{"formula": "m-HfO2", "case": "substitutional Os on the Hf site, charge +1, spin 3/2, about C1 symmetry, nucleus: Hf with 7 O at 2.04 to 2.21 Å, 3.19 Å from the atom with the most spin", "xc": "DD-PBE0 on HSE06 geometries", "remark": "hardly checked against measurements for such a metal; the isotropic part lacks core polarization", "isotropic hyperfine coupling constant of ¹⁷⁷Hf [MHz]": 10.6, "¹⁷⁷Hf anisotropic hyperfine parameter b (A∥ = a + 2b) [MHz]": 0.71}
{"formula": "Pca2₁ ZrO2 with 3.12% Be on cation sites, compensated by vacancies on 1.56% of O sites", "case": "(111) film, +2% biaxial strain, Zr31BeO63 SQS cell, homogeneous polarization switching via the tetragonal phase", "xc": "r2SCAN+rVV10", "cell volume per cation at the saddle point [Å3]": 34.53, "computed band gap Eg (at the transition state) [eV]": 4.3}
{"formula": "Mg on Ga's site with added H near the interface of Si3N4 on the polar faces of GaN", "case": "d = 3.2 Å into GaN, interface 1: Ga-polar GaN(0001)/Si3N4", "xc": "r2SCAN", "remark": "one site in one model; its depth differs with its charge; not checked against measurements", "E_bind(H) (relative to the isolated atom, εF at the VBM of GaN, positive if exothermic) [eV]": 4.73, "energy cost of removing the bound H as a free atom with EF at mid-gap of GaN [eV]": 3.55, "hydrogen binding energy referenced to the isolated atom in the n-type limit (Fermi energy at the CBM of GaN, positive if favorable) [eV]": 2.36}
{"formula": "amorphous gallium zinc oxide with an atomic Ga:Zn ratio of 1:1", "case": "O atom (bonded to 1 Ga and 3 Zn; 3.26 Å from the defect) at an O vacancy holding two H (charge 0; as two H on metals; the missing O was bonded to 2 Ga and 1 Zn; nearest metals Ga at 1.7 Å, Ga at 2.0 Å, Zn at 2.4 Å, Zn at 3.0 Å and Zn at 3.3 Å)", "xc": "r2SCAN", "remark": "not checked against measurements; a learned potential made the glass; with the core hole its sign may differ", "initial-state oxygen 1s core-electron binding energy minus its mean value in the film without defects [eV]": 0.23, "initial-state ΔBE(O 1s) vs. the same atom without the defect [eV]": 0.07}